Simulation summary

Within HSE06, Ba2ZrPdO6 (Fm-3m) is found to have a calculated widest gap near the Fermi level of 2.784 eV and a calculated gap between filled and empty levels of 2.784 eV.
Sn substituting for In (next to 1 As and 3 Sb) in In2Al4AsSb5 (P1) (1 in 4) was studied in r2SCAN, where its calculated widest gap near the Fermi level equals 0.489 eV and its calculated gap between filled and empty levels equals 0.000 eV.